Calculations on LaAg12 in I4/mmm with DFT (r2SCAN) yield a shear modulus of 25.9 GPa, a Young's modulus of 71.1 GPa, a Poisson ratio of 0.37, a density of 9.53 g/cm³, a hydrostatic bulk modulus of 91.3 GPa and a universal anisotropy index of 0.74. With DFT (r2SCAN), we obtain for Zr₂Fe₂Ga in P4/mbm a shear modulus of 43.2 GPa, a Young's modulus of 115 GPa, a Poisson ratio of 0.33, a density of 7.16 g/cm³, a hydrostatic bulk modulus of 114 GPa and a universal anisotropy index of 1.8. With r2SCAN+rVV10, we obtain for 1T-hafnium disulphide in P3̄m1 a shear modulus of 27.3 GPa, a Young's modulus of 66.4 GPa, a Poisson ratio of 0.21, a density of 6.00 g/cm³, a hydrostatic bulk modulus of 29.4 GPa and a universal anisotropy index of 5.6. In the lab, HfS2 (P-3m1) shows a density of 6 g/cm³ (hexagonal) and a bulk modulus of 31.9 GPa. With DFT (r2SCAN), we obtain for CrNi₂Si₃ in Pmc2₁ a shear modulus of 109 GPa, a Young's modulus of 276 GPa, a Poisson ratio of 0.26, a density of 5.89 g/cm³, a hydrostatic bulk modulus of 192 GPa and a universal anisotropy index of 0.77.